SiCl-covered Si-terminated (10-11) surface of hexagonal MoSi2, supercell area of 1.07 nm²; r2SCAN+rVV10//rev-vdW-DF2 (remark: not checked against measurements); Ē_f per adsorbate (θ = 0.9 nm⁻², zero of energy: SiH4(g), HCl(g), H2(g)) -1.77 eV; Ē_f per adsorbate (θ = 1.9 nm⁻², zero of energy: SiH4(g), HCl(g), H2(g)) -1.80 eV; Ē_f per adsorbate (θ = 2.8 nm⁻², zero of energy: SiH4(g), HCl(g), H2(g)) -1.83 eV; Ē_f per adsorbate (θ = 3.7 nm⁻², zero of energy: SiH4(g), HCl(g), H2(g)) -1.74 eV; Ē_f per adsorbate (θ = 4.7 nm⁻², zero of energy: SiH4(g), HCl(g), H2(g)) -1.67 eV; Ē_f per adsorbate (θ = 5.6 nm⁻², zero of energy: SiH4(g), HCl(g), H2(g)) -1.62 eV
SiH adlayer on the Mo(110) surface, supercell area of 1.12 nm²; RPBE//rev-vdW-DF2; average formation energy per adsorbate with respect to SiH4 and H2 gases, 14.3 adsorbates/nm² -0.64 eV
carbon adatom layer on the CoAl(110) surface exposing both aluminum and cobalt, supercell area of 0.91 nm²; RPBE//rev-vdW-DF2 (remark: not checked against measurements; the program warned about an electronic state); average formation energy per adsorbate with respect to CH4 and H2 gases, 8.8 adsorbates/nm² 2.80 eV
SiF adlayer on Si-terminated TiSi2 (C54) (111), supercell area of 1.36 nm²; RPBE//rev-vdW-DF2 (remark: not checked against measurements; lies above a mixture of thinner and denser layers in rev-vdW-DF2); Ē_f per adsorbate (θ = 7.3 nm⁻², zero of energy: HF(g), SiH4(g), H2(g)) -0.98 eV